Y3AlO6 (No. 36) was studied in r2SCAN meta-GGA, where its net magnetic moment μ equals 0.00 μB per atom.
Within HSE06 hybrid DFT, Ca16Si14BAsN32 (No. 3) is found to have a calculated band gap of 5.10 eV.
K2HgGeTe4 (No. 121) was studied in r2SCAN meta-GGA, where its bulk modulus B0 equals 19 GPa.
Within r2SCAN meta-GGA, SrMgSnO4 (No. 26) is found to have a Fröhlich coupling constant for electrons of 1.54, a large electron polaron binding energy of 109.4 meV, a mp* (large electron polaron) of 0.469 mₑ, a mean LO-phonon energy ELO of 70 meV, a high-frequency relative permittivity used in polaron modelling of 3.70 and a zero-frequency permittivity ε(0) used in polaron modelling of 11.5.